First-principles data

GGA-PBEsol predicts that a neutral vacancy on the Sc sublattice (site 2 of 2) in scandium sesquisulfide in C2/c (30-atom simulation cell, Sc-rich chemical potentials) has an E_f of 8.49 eV.

r²SCAN+rVV10 gives neutral interstitial H in Pd9Cu2Zn in P4/mmm (supercell size: 48 atoms, reference: pure elements) an E_f of -0.03 eV.

MACE-MPA-0 (machine-learned potential) predicts that neutral antisite Al on the Hf sublattice in Hf2CoAl3 in P63/mmc (supercell size: 36 atoms, reference: pure elements) has an E_f of 0.79 eV.

HSE gives neutral antisite Sn on the Se sublattice (site 2 of 2) in CdSn5Se6 in C2/m (supercell size: 36 atoms, reference: pure elements) an E_f of 1.81 eV.

r²SCAN gives neutral antisite Bi on the Ti sublattice (site 2 of 2) in Ti4GeC2Bi in P-6m2 (supercell size: 32 atoms, reference: pure elements) an E_f of 6.01 eV.

TM predicts that neutral antisite Nb on the Ti sublattice in TiNbSi2As2 in P4mm (supercell size: 24 atoms, reference: pure elements) (remark: doubtful: it includes the strain energy of another functional's geometry) has an E_f of 0.04 eV.

PET-OMAD-S (machine-learned potential) gives neutral antisite Pt on the Ag sublattice (next to 2 Ag and 10 Pt) in Pt13Ag3 in Amm2 (32-atom simulation cell, Pt-rich chemical potentials) an E_f of 0.10 eV.

HSE gives neutral antisite Cu on the Nb sublattice in Nb2Co3Cu in R-3m (supercell size: 24 atoms, reference: pure elements) (remark: doubtful: it includes the strain energy of another functional's geometry) an E_f of -9.36 eV.

r²SCAN+SOC predicts that a neutral C vacancy (site 2 of 3) in Hf4VC5 in R-3m (30-atom cell, from the pure elements) (remark: doubtful: it includes the strain energy of another functional's geometry) has an E_f of -0.13 eV.

r²SCAN predicts that neutral antisite Al on the vanadium sublattice in V2CuAl in P4/mmm (supercell size: 32 atoms, reference: pure elements) has an E_f of -0.06 eV.

r²SCAN predicts that a neutral vacancy on the O sublattice (site 2 of 4) in Q-phase sodium niobium oxide (supercell size: 40 atoms, reference: pure elements) (remark: doubtful: a label or description may not fit the structure that was computed) has an E_f of 5.85 eV.

MACE-MPA-0 (machine-learned potential) gives a neutral Ni vacancy in RuNi4 in I4/m (30-atom cell, Ru-rich) an E_f of 1.72 eV.

GGA-PBEsol gives a neutral vacancy on the H sublattice in KBaCoH6 in F-43m (supercell size: 36 atoms, reference: pure elements) an E_f of 1.37 eV.

HSE gives a neutral vacancy on the Ga sublattice (site 6 of 6) in ordered Ga0.75Al0.25As in R3m (supercell size: 48 atoms, reference: pure elements) (remark: doubtful: it includes the strain energy of another functional's geometry) an E_f of 4.34 eV.

r²SCAN predicts that a neutral vacancy on the Al sublattice (next to 5 Al, 1 Nb, 4 Ni and 4 Ru) in Nb2Ru3Ni3Al4 in P1 (supercell size: 36 atoms, reference: pure elements) has an E_f of 2.79 eV.

PET-OMAD-S (machine-learned potential) gives neutral antisite S on the Pd sublattice in Pd3Bi2S2 in I213 (supercell size: 28 atoms, reference: pure elements) an E_f of 1.63 eV.